compound; space group; case; theory; vibrational energy ħω of Br in the fixed host (lower of two modes across the path) [meV]; vibrational energy ħω of Br in the fixed host (higher of two modes across the path) [meV]
tetragonal titanium trialuminide (TiAl₃); #139; bromine hopping between interstitial positions, highest transition state on the 3D diffusion pathway, Br neighbors Al ×4 and Ti ×2, host Al moved off-lattice, with Br dislodging one Al and taking its place in the equilibrium geometry; DFT (r2SCAN); 19; 29